Calculated properties

Compound	Space group	Case	Method	Remark	Result
V₂CSn MAX phase	P6₃/mmc	-	r2SCAN+D3(BJ)-ATM+SOC	doubtful: it includes the strain energy of another functional's geometry	formation energy -0.43 eV per atom
CaFAt	-	lutetium-for-calcium substitution in a sheet, on 1 of 8 sublattice sites	r2SCAN meta-GGA	-	lattice constant a 4.066 angstrom; thickness d from the bottommost to the topmost atom 5.965 angstrom; avg. dopant–NN distance (4 neighbors) 2.336 angstrom; relative variation of the area per atom 0.052 %
sodium yttrium pyrophosphate	P2₁	zinc-for-sodium substitution, on 1 of 4 sublattice sites	DFT (PBEsol)	-	total spin moment per cell 1 Bohr magnetons; maximum local spin moment 0.291 Bohr magnetons
MoIr₃(0001)	P6₃/mmc	6.6-Å-thick slab	r2SCAN+SOC	-	density of electronic states g(E) within roughly 0.2 eV on either side of the Fermi level 0.628 states/eV per atom
Na₂Mn₃Cl₈	R-3m	-	r2SCAN meta-GGA	-	maximum local spin moment 4.538 Bohr magnetons
Cu₂ZnIn₂Se₂S₃	Cm	-	MACE-MPA-0 (machine-learned potential)	-	speed of sound (shear waves, polycrystal) 2.137 km/s; Debye temperature from elastic constants 251.3 K
ordered Si₀.₅Ge₀.₅	P-6m2	tin-for-germanium substitution (site 1 of 3), on 1 of 24 sublattice sites	r2SCAN meta-GGA	-	lattice constant a 3.920 angstrom; unit-cell edge length c 19.42 angstrom; avg. dopant–NN distance (4 neighbors) 2.536 angstrom; lattice volume change on a per-atom basis 1.055 %
PdRh2S4	I41/amd	neutral S-on-Rh antisite, 28-atom cell	HSE12s	-	density of electronic states g(E) within roughly 0.4 eV on either side of the Fermi level 0.397 states/eV per atom
ordered Ti₅Ge₁.₅Si₁.₅	Amm2	antimony-for-silicon substitution (site 2 of 2), on 1 of 6 sublattice sites	r2SCAN meta-GGA	-	ΔE_sub 0.81 eV
ordered In₀.₇₅Ga₀.₂₅Te₀.₇₅S₀.₂₅	Cm	neutral antisite sulfur on the indium sublattice (4-fold site), periodic cell with 32 atoms	TM	-	computed energy of the lowest unoccupied state relative to the highest occupied state 0.000 eV
AgPSe(1 0 0)	Pnma	6.1-Å-thick slab	r2SCAN meta-GGA	-	specific surface energy 0.20 J/m²
In₅N₂PAs₂	Imm2	-	DFT (PBEsol)	-	bulk modulus 75 GPa
SrMgSn(0 1 0)	Pnma	9.7-Å-thick slab	r2SCAN meta-GGA	-	specific surface energy 0.82 J/m²
Ba2La2NiTe2O12	R-3	neutral La vacancy, 38-atom cell	DD-RSH-CAM	-	computed widest band gap in the vicinity of the Fermi level 2.481 eV; computed energy of the lowest unoccupied state relative to the highest occupied state 1.318 eV; total spin moment per cell 7 Bohr magnetons; maximum local spin moment 1.873 Bohr magnetons
GdAgCu₄	F-43m	-	optB88-vdW+U	-	density of electronic states g(E) within roughly 0.4 eV on either side of the Fermi level 0.455 states/eV per atom; spin polarization around the Fermi energy -4.90 %; maximum local spin moment 6.921 Bohr magnetons
Ni₄Au₂Sn₇	C2/m	-	DFT (PBEsol)	-	density of electronic states g(E) within roughly 0.4 eV on either side of the Fermi level 0.380 states/eV per atom; polycrystalline shear modulus in the Voigt-Reuss-Hill approximation 45.31 GPa; Young's modulus E in the Hill approximation 118.9 GPa; isotropic Poisson ratio (VRH) 0.312; isotropic aggregate V_P 4.115 km/s; speed of sound (shear waves, polycrystal) 2.150 km/s